| formula | symmetry | theory | mass per unit volume [g cm⁻³] | energy relative to competing phases [meV/atom] | atomisation energy per atom [eV/atom] | experiment |
|---|---|---|---|---|---|---|
| K$_2$Mg$_3$SiP$_4$ | #21 | DFT (r2SCAN) | 2.07 | 29 | 3.19 | - |
| PdPS | Pbcn | r2SCAN+rVV10 | 5.18 | -60 | 4.20 | density 5.23 g/cm³ (PdPS type, 298 K, X-ray density) |